G0W0 from HSE06 predicts that In3MoO6 (R3) (start: HSE06) has an Eg (G0W0/HSE06) of 1.61 eV, a minimum spin-conserving direct band gap (HSE06+G0W0) of 1.65 eV, an exchange splitting of the conduction band minimum from G0W0 on top of HSE06 of 0.00 eV and an energy separation between spin-up and spin-down valence band maxima from one-shot GW on HSE06 of 0.00 eV.
G0W0 from HSE06 gives InMoO3 (Pnma) (start: HSE06) an Eg (G0W0/HSE06) of 1.06 eV, a minimum spin-conserving direct band gap (HSE06+G0W0) of 1.21 eV, an exchange splitting of the conduction band minimum from G0W0 on top of HSE06 of 0.00 eV and an energy separation between spin-up and spin-down valence band maxima from one-shot GW on HSE06 of 0.00 eV.
G0W0 from HSE06 gives LiCuMg3Ni3O8 (R-3m) (start: HSE06) an Eg (G0W0/HSE06) of 2.43 eV, an exchange splitting of the conduction band minimum from G0W0 on top of HSE06 of 3.12 eV and an energy separation between spin-up and spin-down valence band maxima from one-shot GW on HSE06 of 0.19 eV.
G0W0 from HSE06 predicts that CuCdO2 (Cmme) (start: HSE06) has an Eg (G0W0/HSE06) of 2.32 eV, a minimum spin-conserving direct band gap (HSE06+G0W0) of 2.32 eV, an exchange splitting of the conduction band minimum from G0W0 on top of HSE06 of 0.00 eV and an energy separation between spin-up and spin-down valence band maxima from one-shot GW on HSE06 of 0.00 eV.
G0W0 from HSE06 predicts that MgHgNi2O4 (P-3m1) (start: HSE06) has an Eg (G0W0/HSE06) of 2.17 eV, a minimum spin-conserving direct band gap (HSE06+G0W0) of 2.39 eV, an exchange splitting of the conduction band minimum from G0W0 on top of HSE06 of 0.00 eV and an energy separation between spin-up and spin-down valence band maxima from one-shot GW on HSE06 of 0.00 eV.
G0W0 from HSE06 predicts that FeVO3 (R-3) (start: HSE06) has an Eg (G0W0/HSE06) of 1.64 eV, a minimum spin-conserving direct band gap (HSE06+G0W0) of 1.82 eV, an exchange splitting of the conduction band minimum from G0W0 on top of HSE06 of 1.94 eV and an energy separation between spin-up and spin-down valence band maxima from one-shot GW on HSE06 of 2.02 eV.